{"compound": "Cu2CdSiTe2S2", "space_group": "C2", "system": "temperature: 300, mass of: S, mass: 127.6", "method": "Boltzmann equation in r2SCAN, with S's mass set to 127.6", "share of the lattice thermal conductivity that is tunnelling between modes at 300 K by the Boltzmann equation in r2SCAN, with one element's mass changed [%]": 2.87, "share of the heat-carrying phonons' scattering that is by four-phonon collisions at 300 K by the Boltzmann equation in r2SCAN, with one element's mass changed [%]": 13.4, "free path beyond which half of the heat is carried at 300 K by the Boltzmann equation in r2SCAN, with one element's mass changed [nm]": 92.9, "lattice thermal conductivity along a at 300 K by the Boltzmann equation in r2SCAN, with one element's mass changed [W/(m K)]": 3.17, "lattice thermal conductivity along b at 300 K by the Boltzmann equation in r2SCAN, with one element's mass changed [W/(m K)]": 3.48, "lattice thermal conductivity along c at 300 K by the Boltzmann equation in r2SCAN, with one element's mass changed [W/(m K)]": 3.72}
{"compound": "Sr2CaSn5", "space_group": "Cmcm", "method": "r2SCAN with the coupling to phonons", "Sommerfeld coefficient γ in r2SCAN [mJ/(mol K²)]": 10.29}
{"compound": "Pd7Te", "space_group": "Fm-3m", "method": "r2SCAN+rVV10", "density [g/cm³]": 11.69, "energy above competing phases [meV/atom]": 38, "cohesive energy [eV/atom]": 4.31, "states at Fermi level [per eV per atom]": 1.26}
{"compound": "Zr3S4", "space_group": "Cmmm", "method": "r2SCAN", "volume [Å³/atom]": 20}
{"compound": "ilmenite sodium metabismuthate", "space_group": "R-3", "method": "a photodiode's simulation (drift-diffusion, with HSE06's gap and AMSET on r2SCAN's bands)", "photodiode bandwidth [GHz]": 8.70, "bandwidth-efficiency product [GHz]": 8.70, "saturation current density [A/cm²]": 659.1, "quantum efficiency at 213 nm [%]": 100}
{"compound": "Ta3SiN(130) surface", "space_group": "Cmcm", "method": "r2SCAN", "surface energy [J/m2]": 1.6}
{"compound": "Sc5OsZn4(11-20) surface", "space_group": "R-3m", "method": "r2SCAN", "work function [eV]": 3.8}
{"compound": "HoRu3C", "space_group": "Pm-3m", "method": "r2SCAN", "width of the hyperbolic range of photon energy [eV]": 0.00, "chroma C*": 6, "lightness L*": 74, "redness a*": -1, "yellowness b*": -6, "least plasma energy over polarisations [eV]": 4.71}
{"compound": "Ti2In", "space_group": "I4/mmm", "method": "r2SCAN", "largest atomic moment [μB]": 0.66, "magnetisation [T]": 0.00, "size of the spin polarisation at Fermi level [%]": 0.00, "lead of parallel spins over the best other order [meV per magnetic atom]": -24}
{"compound": "RhCd2Pb", "space_group": "Fm-3m", "method": "r2SCAN", "energy of formation [eV/atom]": 0.2}
{"compound": "RhPd3Bi8", "space_group": "P2/m", "method": "r2SCAN+rVV10", "energy of formation [eV/atom]": -0.2}
{"compound": "CrB-type YSi", "space_group": "Cmcm", "method": "r2SCAN", "product of λ and the phonons' mean square energy in r2SCAN, with any correction for spin-orbit coupling [meV²]": 181, "logarithmic mean energy of the phonons that couple [meV]": 22.6}
{"compound": "chalcopyrite ZnSiAs2", "space_group": "I-42d", "method": "Boltzmann equation in the hybrid HSE06", "ratio of the best direction's lattice thermal conductivity to the worst's at 300 K by the Boltzmann equation in HSE06": 1.02, "lattice thermal conductivity in its worst direction at 300 K by the Boltzmann equation in HSE06 [W/(m K)]": 20.76, "mean width of the phonons, as a share of their frequency, in HSE06 at 300 K [%]": 0.5, "mean lattice thermal conductivity at 300 K by the Boltzmann equation in HSE06 [W/(m K)]": 21.04, "lab value": "thermal conductivity = 14 W/(m K) (298 K)"}
{"compound": "yttrium barium cuprate", "space_group": "Pmmm", "method": "r2SCAN+rVV10", "density [g/cm³]": 6.52, "energy above competing phases [meV/atom]": 0, "cohesive energy [eV/atom]": 5.29, "states at Fermi level [per eV per atom]": 0.19, "lab value": "density = 6.39 g/cm³"}
{"compound": "FeSi-type RuSi", "space_group": "P213", "method": "PBEsol, with the gap widened to HSE06's", "electronic permittivity with the gap widened to HSE06's": 30.5, "static permittivity with the gap widened to HSE06's": 46.3}
{"compound": "SrBe3O4", "space_group": "P-62c", "method": "r2SCANh", "electronic permittivity": 2.90, "lowest optical vibration at Γ [cm⁻¹]": 99, "highest vibration at Γ, with the longitudinal shift [cm⁻¹]": 1122}